* As1 Cl1 Na1 Ti1 [R3m]: DFT-PBE (remark: doubtful: it includes the strain energy of another functional's geometry) formation enthalpy -0.84 eV atom⁻¹
* TiBe intermetallic [Imma]: PET-OMat-S (machine-learned potential) ΔE$_{mix}$ vs. P63/mmc Be and P63/mmc Ti -104.8 meV/atom
* tantalum titanium silicide TaTiSi$_2$, (010) surface slab, about 10 Å thick (on the ordered crystal's own axes): DFT-r2SCAN N(E$_F$) 0.412 states/eV per atom
* W2MoGeSi5 [Cm]: DFT-PBEsol N(E) within ~0.4 eV of E$_F$ 0.144 states/eV per atom